Calculated properties

Calculations on YMo4N5 (P2/c) with r2SCAN yield a calculated density of 7.44 g/cm3, an energy above the convex hull of competing phases of 45 meV atom⁻¹, a cohesion energy of 5.87 eV/atom and a N(EF) of 0.25 per eV per atom.

With r2SCAN+rVV10, we obtain for Bi2SO5 (Cc) a calculated density of 7.89 g/cm3, an energy above the convex hull of competing phases of 16 meV atom⁻¹ and a cohesion energy of 4.27 eV/atom.

With r2SCAN, we obtain for Ba2HfReN5 (Imma) a calculated density of 7.87 g/cm3, an energy above the convex hull of competing phases of 111 meV atom⁻¹, a cohesion energy of 5.66 eV/atom and a N(EF) of 0.12 per eV per atom.

With r2SCAN, we obtain for Ba2Ti3Sb4 (Ibam) a calculated density of 5.32 g/cm3, an energy above the convex hull of competing phases of 96 meV atom⁻¹, a cohesion energy of 3.92 eV/atom and a N(EF) of 0.19 per eV per atom.

With r2SCAN+rVV10, we obtain for AlSnN (Pmn2_1) a calculated density of 5.59 g/cm3, an energy above the convex hull of competing phases of 253 meV atom⁻¹, a cohesion energy of 4.87 eV/atom and a N(EF) of 0.13 per eV per atom.

With r2SCAN+U, we obtain for Cu3Mo2O9 (P-1) a calculated density of 4.66 g/cm3 and an energy above the convex hull of competing phases of 5 meV atom⁻¹.

Experiment gives CoS (P63/mmc) a cohesive energy of 4.1 eV per atom. Experiment gives CoS (amorphous) a density of 5.45 g/cm³. With r2SCAN, we obtain for CoS (Pa-3) a calculated density of 4.51 g/cm3 and a cohesion energy of 4.18 eV/atom.

With r2SCAN, we obtain for ZrTi2Si (P42/n) a calculated density of 5.05 g/cm3, an energy above the convex hull of competing phases of 93 meV atom⁻¹, a cohesion energy of 5.47 eV/atom and a N(EF) of 0.87 per eV per atom.

With r2SCAN, we obtain for NpBN (Cmcm) (non-spin-polarized) a calculated density of 13.05 g/cm3, a cohesion energy of 5.95 eV/atom and a N(EF) of 1.856 per eV per atom.

Calculations on chalcopyrite LiAlTe2 with r2SCAN+rVV10 yield a calculated density of 4.05 g/cm3, an energy above the convex hull of competing phases of -56 meV atom⁻¹ and a cohesion energy of 3.42 eV/atom.

With r2SCAN+rVV10, we obtain for WAsO4 (C2/m) a calculated density of 6.30 g/cm3, an energy above the convex hull of competing phases of 63 meV atom⁻¹ and a cohesion energy of 5.66 eV/atom.

Calculations on In5Se6 (C2/m) with r2SCAN+rVV10 yield a calculated density of 6.29 g/cm3, an energy above the convex hull of competing phases of 32 meV atom⁻¹, a cohesion energy of 3.31 eV/atom and a N(EF) of 0.21 per eV per atom.

With r2SCAN, we obtain for Co7B (Im-3m) a calculated density of 8.51 g/cm3, an energy above the convex hull of competing phases of 212 meV atom⁻¹, a cohesion energy of 4.78 eV/atom and a N(EF) of 0.65 per eV per atom.

With r2SCAN, we obtain for Ba3Sn3Bi4 (P21/m) a calculated density of 6.97 g/cm3, an energy above the convex hull of competing phases of 74 meV atom⁻¹, a cohesion energy of 3.12 eV/atom and a N(EF) of 0.38 per eV per atom.

With r2SCAN, we obtain for Ga3AlO3 (P-1) a calculated density of 4.99 g/cm3, an energy above the convex hull of competing phases of 79 meV atom⁻¹, a cohesion energy of 4.81 eV/atom and a N(EF) of 0.06 per eV per atom.

Calculations on Ti3B4C (P6_3/mmc) with r2SCAN yield a calculated density of 4.62 g/cm3, an energy above the convex hull of competing phases of 9 meV atom⁻¹, a cohesion energy of 6.88 eV/atom and a N(EF) of 0.12 per eV per atom.

Calculations on PtAu2O5 (Imma) with r2SCAN yield a calculated density of 9.48 g/cm3, an energy above the convex hull of competing phases of 105 meV atom⁻¹, a cohesion energy of 3.56 eV/atom and a N(EF) of 0.33 per eV per atom.

With r2SCAN, we obtain for ScAlCO (R-3m) a calculated density of 3.58 g/cm3, an energy above the convex hull of competing phases of 15 meV atom⁻¹ and a cohesion energy of 6.43 eV/atom.

Calculations on TlInAs2 (Cmmm) with r2SCAN+rVV10 yield a calculated density of 6.33 g/cm3, an energy above the convex hull of competing phases of 134 meV atom⁻¹, a cohesion energy of 2.84 eV/atom and a N(EF) of 0.01 per eV per atom.

With r2SCAN, we obtain for La2Sc3Ni5 (Pmm2) a calculated density of 6.39 g/cm3, an energy above the convex hull of competing phases of 44 meV atom⁻¹, a cohesion energy of 4.67 eV/atom and a N(EF) of 0.67 per eV per atom.

With r2SCAN, we obtain for Ba2HfIrO6 (P6_3/mmc) a calculated density of 8.76 g/cm3, an energy above the convex hull of competing phases of -3 meV atom⁻¹ and a cohesion energy of 6.22 eV/atom.

With r2SCAN+rVV10, we obtain for Co2FeRuS5 (I-4) a calculated density of 5.15 g/cm3, an energy above the convex hull of competing phases of 93 meV atom⁻¹, a cohesion energy of 4.61 eV/atom and a N(EF) of 0.23 per eV per atom.

With r2SCAN, we obtain for MgPd3 (P6_3/mmc) a calculated density of 9.35 g/cm3, an energy above the convex hull of competing phases of 21 meV atom⁻¹, a cohesion energy of 3.95 eV/atom and a N(EF) of 1.17 per eV per atom.

Calculations on Sc2MoO6 (P21/c) with r2SCAN yield a calculated density of 4.41 g/cm3, an energy above the convex hull of competing phases of 34 meV atom⁻¹ and a cohesion energy of 6.49 eV/atom.